Calculations on a fluorine dopant on a nitrogen site (F_N) in GaN (gallium nitride) (charge +1, spin 1/2, about Cs symmetry, nucleus: N with 4 Ga at 1.91 to 1.97 Å, 3.77 Å from the atom with the most spin, mean of 2 alike) with PBEsol on HSE06 geometries (remark: this charge is never the stable one) yield an isotropic ¹⁴N hyperfine coupling a of 7.95 MHz, an axial ¹⁴N hyperfine coupling b (A∥ = a + 2b) of 0.69 MHz, a quadrupole coupling eQVzz/h of ¹⁴N of 0.41 MHz and a net spin on the atom (in its Voronoi cell) of 0.018 electrons.
Calculations on the silicon–oxygen complex (Si_Al–O_N) in AlN (aluminum nitride) (in its lowest form at each charge) with DD-r2SCAN (remark: not checked against measurements) yield a lowest principal value of the elastic dipole (positive if it expands the crystal) (charge 0) of -1.6 eV, a middle principal value of the elastic dipole (positive if it expands the crystal) (charge 0) of -1.5 eV and a highest principal value of the elastic dipole (positive if it expands the crystal) (charge 0) of 12.8 eV.
Calculations on MoO2Cl2 adsorbed on a full inhibitor layer of ethanol (bound by EtOH → C2H5O* + ½ H2; 5.7 per nm²) on clean Ru(0001) (1.57 nm² cell, gas at 10 Pa) with transition-state theory on r2SCAN+rVV10 (remark: not checked against measurements; the adsorbed precursor is ionized, so this holds only at about one per cell; with estimated vibrations) yield a log10 of the equilibrium fractional coverage by the intact molecule, ignoring reactions (400 °C) of -8.0.
Calculations on Pd on Si's site in diamond cubic Si (Fd-3m) (in its lowest form at each charge) with DFT-r2SCAN (remark: the spin is unsure) yield a transition level above valence band (0/-1) of 0.70 eV, a pressure coefficient of the transition level's height above the valence band (0/-1) of -1 meV/GPa and a pressure coefficient of the transition level's depth below the conduction band (0/-1) of -17 meV/GPa. As measured, Si (Fd-3m) has a defect level above the valence band of 0.34 eV (for Pd, acceptor, deep level).